compound & space group & theory & ε$_∞$ (r2SCAN) \\
\hline
Cs$_2$Ag$_2$TiS$_4$ (cesium silver titanium sulfide) & P4$_2$/mcm & r2SCAN & 4.52 \\
Na2TiGeO5 & P4/nmm & r2SCAN & 3.16 \\